When PdGaCrO6 (palladium gallium chromium oxide) in P42nm, No. 102 is calculated with DFT-r2SCAN, the V/N is 10 Å3/atom.

We ran DFT-r2SCAN on Y8Pd2Cu in C2/m and found that its V/N is 27 Å3/atom.

When Ba2La4CuPtO10 in Cmmm is calculated with r²SCAN+U, the V/N is 16 Å3/atom.

When intermetallic La3MgAl in Cmcm, No. 63 is calculated with DFT-r2SCAN, the V/N is 31 Å3/atom.

When intermetallic BaInBi in Pnma, No. 62 is calculated with r²SCAN+rVV10, the V/N is 38 Å3/atom.

We ran DFT-r2SCAN on Rh4ZnAl3 in Pmmm and found that its V/N is 13 Å3/atom.

When Fr3Cu2Br7 (francium copper bromide) in I4/mmm, No. 139 is calculated with r²SCAN+rVV10, the V/N is 32 Å3/atom.

When AgInO5S in C2/c, No. 15 is calculated with DFT-r2SCAN, the V/N is 13 Å3/atom.